compound & symmetry & theory & compression modulus [GPa] \\
\hline
La4Ag2O & I4/mmm & hybrid DFT (HSE06) & 59 \\